Relaxed structures from a DFT study of InMe3 adsorbed on AlN(10-10), with one F on each top Al and one H on each top N

They can include metastable forms and reference structures, such as a clean host or a free molecule. Learned potentials proposed many of the starting structures, and made any amorphous part.

A slab (Al48C3F12H21InN48), relaxed in r2SCAN+rVV10 with the first 60 atoms held:
133
Lattice="10.556 0 0 -4.6852 8.7729 0 0 0 33" pbc="T T F"
F 1.662 0.183 5
F 4.399 1.645 5
F 7.137 3.107 5
F -0.681 4.57 5
F 2.057 6.031 5
F 4.794 7.494 5
H 8.136 1.237 5.637
H 0.318 2.699 5.636
H 3.056 4.161 5.636
H 5.794 5.623 5.637
H -2.025 7.085 5.637
H 0.713 8.548 5.637
Al 1.38 0.71 6.552
N 8.307 0.917 6.597
Al 4.118 2.172 6.552
N 0.489 2.379 6.597
Al 6.856 3.635 6.552
N 3.227 3.841 6.597
Al -0.963 5.097 6.552
N 5.964 5.304 6.597
Al 1.775 6.559 6.552
N -1.854 6.766 6.597
Al 4.513 8.021 6.552
N 0.884 8.228 6.597
Al 6.636 0.751 7.45
Al -1.182 2.213 7.45
Al 1.556 3.675 7.45
Al 4.294 5.137 7.45
Al -3.524 6.599 7.45
Al -0.787 8.061 7.45
N 3.015 0.944 7.467
N 5.753 2.406 7.467
N -2.066 3.868 7.467
N 0.672 5.33 7.467
N 3.41 6.792 7.467
N -4.408 8.254 7.467
N 6.924 0.213 9.236
N -0.894 1.675 9.236
N 1.843 3.137 9.236
N 4.581 4.599 9.236
N -3.237 6.062 9.236
N -0.499 7.524 9.236
Al 0 0 9.25
Al 2.738 1.462 9.25
Al 5.476 2.924 9.25
Al -2.342 4.386 9.25
Al 0.395 5.848 9.25
Al 3.133 7.311 9.25
Al 5.278 0.001 10.14
Al 8.015 1.463 10.14
Al 0.197 2.925 10.14
Al 2.935 4.387 10.14
Al 5.673 5.849 10.14
Al -2.146 7.311 10.14
N 1.646 0.213 10.15
N 4.383 1.675 10.15
N 7.121 3.137 10.151
N -0.697 4.6 10.151
N 2.041 6.062 10.15
N 4.779 7.524 10.15
Al 1.369 0.732 11.942
N 8.293 0.944 11.929
Al 4.106 2.194 11.94
N 0.475 2.405 11.93
Al 6.844 3.655 11.941
N 3.212 3.868 11.929
Al -0.974 5.118 11.939
N 5.951 5.33 11.929
Al 1.765 6.58 11.94
N -1.869 6.793 11.929
Al 4.502 8.043 11.94
N 0.869 8.253 11.929
Al 6.647 0.731 12.827
N 3.015 0.945 12.847
Al -1.171 2.191 12.83
N 5.751 2.405 12.843
Al 1.568 3.654 12.83
N -2.064 3.868 12.842
Al 4.304 5.117 12.827
N 0.672 5.329 12.842
Al -3.515 6.581 12.826
N 3.412 6.793 12.843
Al -0.776 8.043 12.826
N -4.409 8.255 12.847
Al 10.542 0.016 14.636
N 6.925 0.21 14.606
Al 2.732 1.483 14.636
N 9.661 1.672 14.614
Al 5.462 2.94 14.631
N 1.845 3.136 14.614
Al 8.202 4.405 14.625
N 4.582 4.597 14.606
Al 0.386 5.869 14.624
N -3.233 6.063 14.611
Al 3.127 7.33 14.631
N -0.502 7.521 14.611
N 1.658 0.19 15.482
Al 8.021 1.445 15.521
N 4.403 1.643 15.489
Al 0.208 2.904 15.524
N 7.135 3.112 15.468
Al 2.947 4.373 15.521
N -0.685 4.577 15.479
Al 5.685 5.82 15.524
N 2.054 6.035 15.468
Al -2.14 7.301 15.503
N 4.794 7.489 15.489
Al 0.61 8.748 15.524
H 6.963 3.426 16.429
H -0.841 4.869 16.449
H 1.888 6.353 16.43
H 1.498 0.49 16.453
H 4.228 1.933 16.462
H 4.65 7.796 16.462
F 6.019 5.239 17.049
F 0.907 8.148 17.05
F 8.249 0.951 17.088
F 0.47 2.412 17.088
F 3.231 3.906 17.087
F -1.879 6.814 17.096
H 10.395 0.057 18.052
H 2.775 1.626 18.058
H 4.314 0.771 18.448
H 5.557 7.077 18.446
C 3.298 0.991 18.777
C 5.941 8.043 18.774
In -2.484 7.934 19.235
H 3.374 1.584 19.692
H 5.404 8.314 19.686
H -1.794 5.381 19.887
C -1.644 6.328 20.41
H -0.578 6.472 20.581
H -2.147 6.255 21.375

A slab (Al48C3F12H21InN48), relaxed in r2SCAN+rVV10 with the first 60 atoms held:
133
Lattice="10.556 0 0 -4.6852 8.7729 0 0 0 33" pbc="T T F"
F 1.662 0.183 5
F 4.399 1.645 5
F 7.137 3.107 5
F -0.681 4.57 5
F 2.057 6.031 5
F 4.794 7.494 5
H 8.136 1.237 5.637
H 0.318 2.699 5.636
H 3.056 4.161 5.636
H 5.794 5.623 5.637
H -2.025 7.085 5.637
H 0.713 8.548 5.637
Al 1.38 0.71 6.552
N 8.307 0.917 6.597
Al 4.118 2.172 6.552
N 0.489 2.379 6.597
Al 6.856 3.635 6.552
N 3.227 3.841 6.597
Al -0.963 5.097 6.552
N 5.964 5.304 6.597
Al 1.775 6.559 6.552
N -1.854 6.766 6.597
Al 4.513 8.021 6.552
N 0.884 8.228 6.597
Al 6.636 0.751 7.45
Al -1.182 2.213 7.45
Al 1.556 3.675 7.45
Al 4.294 5.137 7.45
Al -3.524 6.599 7.45
Al -0.787 8.061 7.45
N 3.015 0.944 7.467
N 5.753 2.406 7.467
N -2.066 3.868 7.467
N 0.672 5.33 7.467
N 3.41 6.792 7.467
N -4.408 8.254 7.467
N 6.924 0.213 9.236
N -0.894 1.675 9.236
N 1.843 3.137 9.236
N 4.581 4.599 9.236
N -3.237 6.062 9.236
N -0.499 7.524 9.236
Al 0 0 9.25
Al 2.738 1.462 9.25
Al 5.476 2.924 9.25
Al -2.342 4.386 9.25
Al 0.395 5.848 9.25
Al 3.133 7.311 9.25
Al 5.278 0.001 10.14
Al 8.015 1.463 10.14
Al 0.197 2.925 10.14
Al 2.935 4.387 10.14
Al 5.673 5.849 10.14
Al -2.146 7.311 10.14
N 1.646 0.213 10.15
N 4.383 1.675 10.15
N 7.121 3.137 10.151
N -0.697 4.6 10.151
N 2.041 6.062 10.15
N 4.779 7.524 10.15
Al 1.369 0.732 11.942
N 8.293 0.944 11.929
Al 4.106 2.194 11.94
N 0.475 2.406 11.93
Al 6.844 3.655 11.941
N 3.212 3.868 11.929
Al -0.974 5.118 11.939
N 5.951 5.33 11.929
Al 1.765 6.58 11.94
N -1.869 6.793 11.929
Al 4.502 8.043 11.94
N 0.869 8.254 11.929
Al 6.647 0.731 12.827
N 3.015 0.945 12.847
Al -1.171 2.192 12.83
N 5.751 2.405 12.843
Al 1.567 3.654 12.83
N -2.064 3.868 12.842
Al 4.304 5.118 12.827
N 0.671 5.329 12.842
Al -3.515 6.581 12.826
N 3.411 6.793 12.843
Al -0.776 8.044 12.826
N -4.409 8.255 12.847
Al 10.542 0.017 14.636
N 6.925 0.211 14.607
Al 2.732 1.483 14.636
N 9.661 1.673 14.615
Al 5.463 2.941 14.631
N 1.846 3.136 14.615
Al 8.202 4.406 14.625
N 4.582 4.597 14.607
Al 0.386 5.869 14.625
N -3.234 6.063 14.611
Al 3.126 7.331 14.631
N -0.503 7.522 14.611
N 1.658 0.191 15.481
Al 8.021 1.446 15.521
N 4.403 1.643 15.49
Al 0.208 2.905 15.524
N 7.136 3.112 15.469
Al 2.947 4.373 15.521
N -0.685 4.577 15.48
Al 5.685 5.821 15.524
N 2.054 6.036 15.468
Al -2.14 7.302 15.503
N 4.794 7.49 15.49
Al 0.609 8.748 15.524
H 6.963 3.427 16.43
H 1.889 6.354 16.43
H 1.497 0.492 16.452
H 4.228 1.934 16.462
H -0.841 4.869 16.45
H 4.65 7.797 16.462
F 6.018 5.24 17.05
F 0.907 8.148 17.05
F 8.25 0.95 17.088
F 0.472 2.411 17.088
F 3.231 3.909 17.088
F -1.879 6.815 17.096
H 10.403 0.062 18.055
H 2.78 1.629 18.051
H 4.322 0.783 18.449
H 5.572 7.081 18.445
C 3.305 1.002 18.775
C 5.951 8.048 18.775
In -2.473 7.942 19.233
H 3.377 1.601 19.686
H 5.412 8.315 19.688
H -0.553 6.223 20.148
H -2.124 5.393 20.161
C -1.612 6.33 20.382
H -1.704 6.522 21.452

The free adsorbate (C3H9In), relaxed in r2SCAN+rVV10:
13
C3H9In
In 0.001 -0.001 -0.027
C 1.213 1.726 -0.531
H 2.205 1.419 -0.863
H 1.341 2.35 0.356
H 0.746 2.331 -1.307
C -2.109 -0.054 -0.524
H -2.36 0.68 -1.289
H -2.698 0.169 0.368
H -2.4 -1.046 -0.87
C 0.899 -1.676 1.022
H 0.39 -2.61 0.785
H 1.957 -1.773 0.781
H 0.814 -1.513 2.099
